Computed values

With r²SCAN on HSE06 geometries, we obtain for the Hf-Ca pair (HfY–CaY) in cubic yttrium oxide (Ia-3) (charge -1, spin 1/2, on the Y site with 6 O at a mean 2.28 Å and the Y site with 6 O at a mean 2.28 Å, about C1 symmetry, nucleus: Ca with 6 O at 2.35 to 2.46 Å, part of the defect, 5.4 Å from the atom with the most spin) an eQV_zz/h for ⁴³Ca of -4.21 MHz and a spin-up minus spin-down electron count in the atom's Voronoi cell of 0.000 electrons.

Calculations on Ca on Ga's site next to a vacancy of O in beta-Ga2O3 (C2/m) (charge 0, spin 1/2, on the O site with 3 Ga at a mean 1.91 Å and the Ga site with 6 O at a mean 2.00 Å, about C1 symmetry, nucleus: Ca with 5 O at 2.14 to 2.31 Å, part of the defect, 3.21 Å from the atom with the most spin) with DD-PBE0 on HSE06 geometries (remark: this charge is never the stable one) yield an eQV_zz/h for ⁴³Ca of -6.91 MHz and a spin-up minus spin-down electron count in the atom's Voronoi cell of 0.095 electrons.

Calculations on the Ga-Ca pair (GaAl–CaAl) in aluminum nitride (charge 0, spin 1/2, about C1 symmetry, nucleus: Ca with 5 N at 2.18 to 2.92 Å, part of the defect, 2.22 Å from the atom with the most spin) with HSE06 yield an eQV_zz/h for ⁴³Ca of -3.97 MHz, an EFG asymmetry (V_xx − V_yy)/V_zz of 0.32, a spin-up minus spin-down electron count in the atom's Voronoi cell of 0.047 electrons, a local s-channel spin population (PAW-sphere projection) of 0.004 electrons, a l = 1 component of the spin population in the atom's PAW sphere of 0.013 electrons and a d-projected spin magnetization within the atom's PAW sphere of 0.032 electrons.

Calculations on the Ca-C pair (CaZr–CO) in m-zirconia (charge -1, spin 1/2, on the O site with 3 Zr at a mean 2.09 Å, about C1 symmetry, nucleus: Ca with 6 O at 2.21 to 2.42 Å, part of the defect, 2.99 Å from the atom with the most spin) with PBEsol on HSE06 geometries yield an eQV_zz/h for ⁴³Ca of -3.56 MHz and a spin-up minus spin-down electron count in the atom's Voronoi cell of 0.001 electrons.